When Li-doped ZnSe (F-43m, 6.25% of Zn sites substituted, 1.4×10²¹ cm⁻³) (periodically doped with neutral impurities, r2SCAN cell parameters from before doping, excluding SOC) is calculated with TASK on r²SCAN geometries (remark: not checked against measurements), the energy difference between the valence band edge and the Fermi level (E_v − E_F) is 0.208 eV and the E_CBM − E_F is 3.167 eV.
When N(CH3)2-precovered Mo(110) (2.7 N(CH3)2 per nm²) with adsorbed HCO (lateral cell area: 1.12 nm²) is calculated with rev-vdW-DF2 (remark: this method missed its lab check on clean surfaces), the E_form (ref. CH4(g), H2O(g), H2(g)) is 0.15 eV and the weakening of adsorption relative to the clean surface (positive if weaker) is -0.04 eV.
When CH2C(O)CHCO on the (100) surface of rhodium is calculated with RPBE//rev-vdW-DF2 (remark: the same calculation in rev-vdW-DF2 missed its lab check), the E_form (ref. CH4(g), H2O(g), H2(g)) is 5.76 eV.
When Sc on Hf's site next to interstitial Li in monoclinic HfO2 in P21/c (in its lowest form at each charge) is calculated with HSE06 hybrid DFT (remark: not checked against measurements), the ε(+1/0) − E_v is 0.33 eV, the pressure coefficient of ε(+1/0) − E_V is -1 meV/GPa and the pressure coefficient of the (+1/0) transition level relative to the conduction band, as depth below the CBM is 1 meV/GPa.